Formula  Symmetry  System  Functional  Remark  Result
Rb2TaF2Br4  C2/m  -  TASK  -  density of states N(E) averaged over approximately EF ± 0.4 eV 0.298 states/eV per atom
FeNi3P2  C2/c, #15  -  BEEF-vdW  -  density of states N(E) averaged over approximately EF ± 0.4 eV 0.474 states/eV per atom
Sc4AsS3  I4/mmm, #139  -  PET-OMAD-S (machine-learned potential)  -  lowest Γ-point phonon frequency excluding acoustic modes (imaginary reported as negative) 114.5 cm-1
AlB2-type yttrium diboride (10-11) surface  -  slab thickness = 20.5 Å  r²SCAN  -  γ_surf 1.80 J/m^2
Sr2LaRh4Sb3  C222, #21  -  HISS  -  density of states N(E) averaged over approximately EF ± 0.4 eV 0.442 states/eV per atom
Ca2LaZn2Ga2  R-3m  neutral Ga-on-Zn antisite, 28-atom cell  GGA-PBEsol  -  density of states N(E) averaged over approximately EF ± 0.4 eV 0.551 states/eV per atom
HfPd3  R-3m, #166  -  GGA-PBEsol  -  density of states N(E) averaged over approximately EF ± 0.4 eV 0.203 states/eV per atom
Ru4AuAl5  P4/mmm  (101) surface, 8.9 Å film  GGA-PBEsol  -  workfunction 3.99 eV
ThNiSi (100) surface  I41md, #109  slab thickness = 8.1 Å  r2SCAN+rVV10  -  workfunction 3.83 eV
Ni2Au3CuSn6  P-3m1, #164  V_Sn^× (site 1 of 3), vs. pure elements, 36 atoms/cell  HSE  doubtful: it includes the strain energy of another functional's geometry  defect formation energy 1.36 eV
ordered Ge0.75Si0.25  Pmm2, #25  In_Ge (next to 4 Ge), 1 out of 24  MS0  -  computed E_LUMO − E_HOMO 0.000 eV
In6AsP5  P31m  -  GGA-PBEsol  -  effective mass of electrons 0.04 mₑ
BaBiO3  P-1  Se substituting for Bi (site 2 of 2), 1 in 6  GGA-PBEsol  doubtful: the cells may differ in a second way, such as a distortion that only some of them made, so their differences needn't come from the stated change  average distance from the dopant site to its 6 nearest neighbors 1.883 angstrom
YPd2Si2 (100) surface  I4/mmm, #139  slab thickness = 10.2 Å  MS-PBEl  doubtful: it includes the strain energy of another functional's geometry  γ_surf 1.62 J/m^2
TiSi3O8  Immm, #71  -  SCAN  doubtful: it includes the strain energy of another functional's geometry  ΔEf -3.00 eV atom⁻¹
Ba3In2Bi3Sb  Cm, #8  -  AM05  doubtful: it includes the strain energy of another functional's geometry  E_mix (ref. Ba3In2Bi4 and Ba3In2Sb4, both C2/m) 0.586 meV/atom